We ran rev-vdW-DF2 on a neutral I-on-Ge antisite in GeBrI (P3m1) (27-atom cell, from the pure elements) (remark: doubtful) and found that its formation energy is 1.84 eV.
We ran MACE-MPA-0 (machine-learned potential) on a Ca dopant on a Sr site (CaSr) (10-fold site) in Sr4As2O (I4/mmm, #139) (site fraction 1/20) and found that its substitution energy is 0.21 eV.
When a Cu dopant on a Mg site (CuMg) in spinel MgRh2O4 (site fraction 1/8) is calculated with DFT-r2SCAN (remark: doubtful), the net spin moment of the cell is 1 μB.
When fluorite-type AuIn2(111) (3.9 Å thick layer) is calculated with DFT-PBE, the mean distance to the nearest neighbour is 2.837 Å, the distance between the film's outermost nuclei is 1.552 Å and the shortest distance between two atoms is 2.837 Å.
We ran DFT-PBE on In2AlP2Sb(010) (Imm2, #44) (8.6 Å thick layer) and found that its electron affinity is 4.00 eV.
When HfS3 (hafnium sulfide) (P21/m, #11) is calculated with PET-MAD-S 1.6 (machine-learned potential) (remark: doubtful: it includes the strain energy of another functional's geometry), the formation energy is -1.40 eV per atom.
We ran RPBE+D3 on a sheet of Sb4SeTe5 (P2/m) (2 layers) and found that its ionization energy is 4.51 eV.
We ran DFT-PBE on a (11-20)-oriented surface of Ni4InSb (nickel indium antimonide) (P-6m2, #187) (8.6 Å thick layer) and found that its density of states within about 0.2 eV of the Fermi level is 0.799 states/eV per atom.
When a (11-20)-oriented surface of LiAlS2 (lithium aluminum sulfide) (P3m1, #156) (5.6 Å thick layer) is calculated with DFT-PBE, the electron affinity is 3.57 eV.
When chalcopyrite CuGaSe2(110) (I-42d, #122) (8.0 Å thick layer) is calculated with DFT-PBE, the mean distance to the nearest neighbour is 2.394 Å, the distance between the film's outermost nuclei is 6.742 Å and the shortest distance between two atoms is 2.343 Å.
In experiments on Au (Fm-3m), the vacancy formation energy is 0.94 eV (monovacancy formation enthalpy, quenching). We ran DFT-PBE on a neutral Au vacancy in hcp Au (P63/mmc) (36-atom cell, from the pure elements) and found that its formation energy is 0.44 eV.
We ran HSEsol on a sheet of HfSnS4 (P2/m) (2 layers) and found that its electron affinity is 6.22 eV.